rock-salt AmN: theory against experiment

Density
- lab: 13620 kg/m³, or 13.62 g/cm³ (298 K)
- calculated, r²SCAN: 13.64 g/cm³